Simulation summary

When tetragonal Y2Pt3GaSn4 (P-4m2, No. 115) is calculated with r2SCAN, the mean Bader charge (Y) is 1.77 e, the mean Bader charge (Pt) is -1.53 e, the mean Bader charge (Ga) is 0.05 e and the mean Bader charge (Sn) is 0.25 e.
We ran r2SCAN on orthorhombic Ti5V5Si6 (Amm2, No. 38) and found that its mean Bader charge (Ti) is 1.16 e, its mean Bader charge (V) is 0.74 e and its mean Bader charge (Si) is -1.58 e.
When monoclinic ScNbS4 (C2/m, No. 12) is calculated with r2SCAN+rVV10, the mean Bader charge (Sc) is 1.83 e, the mean Bader charge (Nb) is 2.07 e and the mean Bader charge (S) is -0.97 e.
When tetragonal BaNi2As2 (I4/mmm, No. 139) is calculated with r2SCAN, the mean Bader charge (Ba) is 1.31 e, the mean Bader charge (Ni) is 0.05 e and the mean Bader charge (As) is -0.70 e.
When La3Zn4Al2 (C2/m) is calculated with r2SCAN, the mean Bader charge (La) is 1.34 e, the mean Bader charge (Zn) is -0.94 e and the mean Bader charge (Al) is -0.14 e.
We ran r2SCAN+U on monoclinic Gd5V2O12 (C2, No. 5) and found that its mean Bader charge (Gd) is 2.17 e, its mean Bader charge (V) is 2.27 e and its mean Bader charge (O) is -1.28 e.
We ran r2SCAN+rVV10 on orthorhombic Pb2MgSnS5 (Cmc21, No. 36) and found that its mean Bader charge (Pb) is 1.09 e, its mean Bader charge (Mg) is 1.70 e, its mean Bader charge (Sn) is 1.56 e and its mean Bader charge (S) is -1.09 e.
We ran r2SCAN on monoclinic Ce4Ni6Al23 (C2/m, No. 12) and found that its mean Bader charge (Ce) is 1.12 e, its mean Bader charge (Ni) is -3.59 e and its mean Bader charge (Al) is 0.74 e.